According to r2SCAN+rVV10, cadmium-doped tetragonal ZrO2 (space group P42/nmc) with Cd on 6.25% of its cation sites and compensating vacancies on 3.12% of its O sites (0 GPa, Zr30Cd2O62 quasirandom supercell, single configuration) (remark: not checked against measurements) has a Hill bulk modulus of 183 GPa and a Hill shear modulus of 56 GPa.

At the r2SCAN+rVV10 level, a (110)-stacked superlattice of SrO and BaO, both in the sodium chloride structure (2 and 2 cation planes in turn, stress-free, space group Pmmn, pseudocubic axes a ≤ b) (remark: not checked against measurements) shows a lattice constant a of 5.334 Å, a lattice constant b of 5.334 Å, a lattice constant c of 5.338 Å, a volume per formula unit of 37.96 Å³ and a largest deviation of a cell angle from 90° of 0.7 degrees.

According to HSE06, a Mg-for-Hf substitution in monoclinic HfO2 [P2_1/c] (charge -1, spin 1/2, about C1 symmetry, nucleus: Hf with 7 O at 2.04 to 2.23 Å, 2.23 Å from the atom with the most spin) (remark: this charge is never the stable one; the isotropic part lacks core polarization) has a principal ¹⁷⁷Hf hyperfine value (smallest in size) of -14.9 MHz, a principal ¹⁷⁷Hf hyperfine value (middle in size) of -15.7 MHz and a principal ¹⁷⁷Hf hyperfine value (largest in size) of -17.5 MHz.

According to PBEsol, polar orthorhombic (Pca21) HfO2 with La on 6.25% of the cation sites and compensating vacancies on 1.56% of the O sites ((111) film at -3% biaxial strain, one quasi-random Hf30La2O63 cell, single domain, axis 1 the long one and 3 along the polarization as counted from fluorite) (remark: not checked against measurements) has an elastic constant C44 of 81 GPa, an elastic constant C55 of 75 GPa and an elastic constant C66 of 111 GPa.

At the r2SCAN+rVV10 level, the etch step *MoBr2 + *Br → MoBr3(g) (the Mo is an adatom, and takes Br from the terrace) on Mo(110) + 3.6 Br nm⁻² (terrace) (lateral cell area of 1.12 nm²) (remark: not checked against measurements; a higher saddle may lie on the way; a lower path may exist; other bonds change too; the open-shell product is less sure) shows an overall barrier (largest rise from any state to a later one, desorption included) of 6.35 eV.

According to HSE06 on r2SCAN+rVV10 geometries, the polar Pca2₁ phase of ZrO2 with 3.12 cat.% Mg and compensating vacancies on 1.56% of O sites ((111)-oriented film at -3% biaxial strain, single Zr31MgO63 special quasirandom structure) (remark: not checked against measurements) has a computed band gap (counting any defect levels) of 5.19 eV.

According to rev-vdW-DF2//r2SCAN+rVV10, the reaction [C6H6N]* + Mo(PhEt)2 → [C6H6N]Mo(PhEt)* + PhEt (Mo(PhEt)2 = bis(ethylbenzene)molybdenum) at a full inhibitor layer of aniline (bound by aniline + OH* → C6H6N* + H2O; 4.5 per nm²) on amorphous Al2O3 film surface with an areal OH density of 7.2/nm² (lateral cell area: 1.11 nm²) (remark: not checked against measurements; crowded by its periodic images; from a constrained structure, not a true saddle; one patch of a glass that a learned potential made; the slab has a lower form) has an activation barrier (from the adsorbed state) of 4.33 eV.

At the r2SCAN level, a Sb-for-Si substitution in beta-N4Si3 (spin state with total moment 0 μB for defect charge -1 and 1 μB for defect charge -2) (remark: it has rearranged away from the named sites; such values missed their lab check) shows a relaxation energy (charge -1, from the geometry of charge -2) of 1.03 eV, a Huang Rhys factor (charge -1, from the geometry of charge -2) of 23, an effective phonon energy (charge -1, along the -1/-2 configuration coordinate) of 38 meV, a relaxation energy (charge -2, from the geometry of charge -1) of 0.96 eV, a Huang Rhys factor (charge -2, from the geometry of charge -1) of 25 and an effective phonon energy (charge -2, along the -1/-2 configuration coordinate) of 32 meV.

At the HSE06-D3//r2SCAN+rVV10 level, SiH2(NHtBu)2 adsorbed on Si(100)-(2×1), with one Cl on each dimer atom (coverage 0.42 per nm², intact) (remark: not checked against measurements) shows an adsorption energy (negative if bound) of -0.54 eV.

At the rev-vdW-DF2 on r2SCAN+rVV10 geometries level, V adatom on a free-standing 1H-MoS2 monolayer with a nearest-neighbour S divacancy in the top layer (remark: not checked against measurements; from below, a trap on the path costs more to leave) shows a barrier to pass through the sheet from where it lands (from above) of 2.26 eV and a barrier to pass through the sheet from where it lands (from below) of 0.51 eV.

At the B2GP-PLYP-D3(BJ)//ωB97X-D3(BJ) level, the gas-phase dissociation GaMe3(SMe2) → GaMe2(SMe2) + CH3 (remark: not checked against measurements) shows a bond dissociation energy at 0 K of 3.24 eV.

At the PBEsol on HSE06 geometries level, a missing O atom next to an Al-for-Hf substitution in ordered Hf0.5Zr0.5O2 [Pc] (polar orthorhombic phase, Hf and Zr in alternate (001) planes, charge 0, spin 1/2, on the O site with 2 Hf and 2 Zr at a mean 2.19 Å, about C1 symmetry, nucleus: O with 1 Al at 2.01 Å, 2 Zr at 2.19 to 2.46 Å and 1 Hf at 2.21 Å, 2.21 Å from the atom with the most spin) shows an isotropic ¹⁷O hyperfine coupling a of -7.15 MHz, an axial ¹⁷O hyperfine coupling b (A∥ = a + 2b) of -1.97 MHz, a quadrupole coupling eQVzz/h of ¹⁷O of -1.20 MHz and a net spin on the atom (in its Voronoi cell) of 0.034 electrons.

At the r2SCAN level, an O atom (bonded to 3 In and 1 Ga at 1.87 to 2.52 Å) in amorphous In-Ga oxide (In:Ga = 1:1) (defect-free, quenched sample 2) (remark: such values missed their lab check; a learned potential made the glass; the sign means little, as η is near 1) shows a quadrupole coupling C_Q of ¹⁷O of 2.57 MHz and a field-gradient asymmetry η of 0.93.

At the PBEsol level, Os–vacancy pair on the Al sublattice in AlOs [Pm-3m] (remark: not checked against measurements; its lowest form is Os vacancy plus 2 × Os on Al's site) shows a binding energy (positive if they attract) (Os vacancy and 2 × Os on Al's site) of 1.52 eV.

At the LAK on r2SCAN geometries level, an O atom (bonded to 3 In and 1 Zn at 2.02 to 2.25 Å) in amorphous In-Ga-Zn oxide (In:Ga:Zn = 4:2:3) (defect-free, quenched sample 4) (remark: such values missed their lab check; a learned potential made the glass) shows a quadrupole coupling C_Q of ¹⁷O of 1.61 MHz.

According to ωB97M-V/SMD//B3LYP-D4 with no outer waters, the reaction [Cd(H2O)7]²⁺ + NO3⁻ ⇌ [Cd(NO3)(H2O)5]⁺ + 2 H2O in aqueous solution (ligand, in any protonation state: nitrate) (remark: this method missed its lab check; the method's mean absolute error on like measurements is 8.1 log units) has a log10 of the binding constant at 25 °C of 3.6 and a standard Gibbs energy of reaction at 25 °C of -20.4 kJ/mol.

At the optB88-vdW//rev-vdW-DF2 level, cyclo[CH2CH2CHCHCH] adsorbed on Si/Ti-terminated C54-TiSi2(131) (axes a < b < c) (remark: the same calculation in rev-vdW-DF2 missed its lab check) shows a formation energy (against CH4(g) and H2(g)) of 4.04 eV.

At the PBE0-D3(BJ) level, gaseous GaCl2(OSiH3) shows a shortest Ga-Cl distance (centre to ligand) of 2.098 Å, a longest Ga-Cl distance (centre to ligand) of 2.109 Å, a Ga-O distance (centre to ligand) of 1.747 Å, an intrinsic atomic orbital charge on the central Ga of 1.00 e and a Bader charge on the central Ga of 1.73 e.

At the r2SCAN+rVV10 level, a full inhibitor layer of butylphosphonic acid (bound by BuPO3H2 → PC4H10O3* + ½ H2) on clean Ru(0001) (A = 1.57 nm², θ = 5.7 molecules nm⁻²) (remark: some protons have moved) shows a fraction of the surface covered by the molecules' van der Waals spheres of 1, a diameter of the widest opening of 0.0 Å and a mean height of the molecules' top atoms above the surface of 8.9 Å.

According to r2SCAN, glide on (01-10) with slip vector 1/3[2-1-10] in CW [P-6m2] (remark: not checked against measurements) has a unstable stacking fault energy (relaxed only along the normal) of 5107 mJ/m², a fraction of the slip at the energy's maximum (relaxed only along the normal) of 0.5 and a greatest restoring stress (relaxed only along the normal) of 55.29 GPa.

At the CCSD(T)//PBE0-D3(BJ) level, the gas-phase reaction Si(NMe2)3(SMe) → Si(NMe2)3 + SMe (remark: not checked against measurements) shows a bond dissociation enthalpy at 298 K of 377.7 kJ/mol.

At the optB88-vdW//rev-vdW-DF2 level, the reaction HCl* + O* → OH* + Cl* on Ru/Si-terminated CsCl-type RuSi(110) (remark: the same calculation in rev-vdW-DF2 missed its lab check) shows an activation barrier from the separately adsorbed reactants of 0.08 eV.

According to rev-vdW-DF2, adsorbed SiH3OC(CH3)(CHC(CH3)(O)) on CoSi(100) with Co/Si termination (remark: this method missed its lab check; a lower, chelated state may have been missed) has an adsorption energy (negative if bound) of -2.90 eV and a formation energy (against CH4(g), H2O(g), SiH4(g) and H2(g)) of 2.24 eV.

According to r2SCAN+rVV10, a wurtzite AlN (11-20) slab model (space group P63mc, 10 cation layers, no substrate) (1 HCl adsorbed on each surface per 27 Å² cell) (remark: not checked against measurements) has a mean cation Bader charge in cation layer 1 (counted from the surface, mean of both faces) of 2.38 e, a mean cation Bader charge in cation layer 2 (counted from the surface, mean of both faces) of 2.42 e, a mean cation Bader charge in cation layer 3 (counted from the surface, mean of both faces) of 2.41 e, a mean cation Bader charge in cation layer 4 (counted from the surface, mean of both faces) of 2.42 e and a mean cation Bader charge in cation layer 5 (counted from the surface, mean of both faces) of 2.42 e.

At the RPBE + Boltzmann transport with electron-phonon scattering level, ordered Mg0.5Zn0.5Ag [Fm-3m] (remark: the same calculation in r2SCAN missed its lab check on Hall coefficients for a constant mean free path) shows an ordinary weak-field Hall coefficient at 295 K (negative if electron-like) of 0.219 ×10⁻¹⁰ m³/C and a phonon-limited Hall mobility at 295 K of 3.9 cm²/(V s).

According to rev-vdW-DF2, an adlayer of atomic O on Si-terminated MnP-type RhSi(011) (axes b < a < c) (1.58 nm² cell) (remark: not checked against measurements; the surface itself rearranges; lies above a mixture of thinner and denser layers in rev-vdW-DF2; may be far too high, as forms that rebuild the surface were set aside) has a mean formation energy per adsorbate (13.3 per nm², against O2(g)) of -2.45 eV.

According to r2SCAN, a Ni-for-Al substitution in zinc blende AlP [F-43m] has a unpaired electrons (charge 0) of 3, a unpaired electrons (charge -1) of 2, a local moment on the Ni atom (charge 0, in its PAW sphere) of 1.34 μB and a local moment on the Ni atom (charge -1, in its PAW sphere) of 1.20 μB.

At the r2SCAN+rVV10//rev-vdW-DF2 level, the dissociation of Al(Me-amd)Cl2* to Al(Me-amd)Cl* and Cl* on Al/Ir-terminated IrAl(110) (Me-amd: N,N'-dimethylacetamidinate) (remark: the same calculation in rev-vdW-DF2 missed its lab check) shows an activation barrier from the adsorbed reactant of 0.31 eV and an energy of the transition state relative to the gas-phase reactant of -2.06 eV.

At the r2SCAN level, a Nb-for-Ga substitution in beta-Ga2O3 [C2/m] (Ga site (6 × O, 1.94–2.07 Å), q = +2) (remark: such values missed their lab check) shows an initial-state O 1s binding-energy shift from the perfect crystal (mean over 2 atoms 1.9 Å from the defect's centre) of 1.83 eV, an initial-state O 1s binding-energy shift from the perfect crystal (one atom 2.0 Å from the defect's centre, the lower in value of 2 sorts there) of 1.07 eV, an initial-state O 1s binding-energy shift from the perfect crystal (one atom 2.0 Å from the defect's centre, the higher in value of 2 sorts there) of 1.60 eV, an initial-state O 1s binding-energy shift from the perfect crystal (mean over 2 atoms 2.1 Å from the defect's centre) of 1.03 eV and an initial-state O 1s binding-energy shift from the perfect crystal (one atom 3.3 Å from the defect's centre) of 0.85 eV.

At the r2SCAN+rVV10 level, perovskite SrTiO3 with 4 Sn for Ti in 8 formula units (one quasi-random cell, stress-free, space group Cc, pseudocubic axes a ≤ b ≤ c) (remark: not checked against measurements; omits the quantum motion that keeps real SrTiO3 non-polar; includes local shifts around the defects) shows a mean polar displacement of Ti along a of 0.015 Å, a mean polar displacement of Ti along b of 0.050 Å and a mean polar displacement of Ti along c of 0.050 Å.

According to r2SCAN+rVV10, a free-standing (001) slab of tetragonal (P42/nmc) ZrO2 with 6 cation layers (planes indexed in a 3.6 Å × 3.6 Å × 5.2 Å cell, peroxide-type O adatom coverage of 1 per 26 Å² cell on each face) (remark: not checked against measurements; the k-mesh can miss a band edge) has an ionisation energy (mean of both faces) of 7.30 eV, an electron affinity (mean of both faces) of 3.56 eV and a computed band gap (counting any surface states) of 3.73 eV.

According to transition-state theory on ωB97M-V//r2SCAN+rVV10, the reaction OH* + BuPO3H2 → O2P(OH)Bu* + H2O (BuPO3H2 = butylphosphonic acid) on amorphous WO3 with an OH density of 4.1 nm⁻², as a model of native W oxide (1.46 nm² supercell, gas pressure 10 Pa) (remark: r2SCAN+rVV10 missed its lab check on sticking probabilities; an upper limit; from a constrained structure, not a true saddle; one patch of a glass that a learned potential made; with estimated vibrations) has a log10 of the net rate per site in s⁻¹, ignoring competing reactions (150 °C) of -0.5, a log10 of the net rate per site in s⁻¹, ignoring competing reactions (250 °C) of 1.2, a log10 of the net rate per site in s⁻¹, ignoring competing reactions (350 °C) of 0.5 and a log10 of the net rate per site in s⁻¹, ignoring competing reactions (450 °C) of -0.1.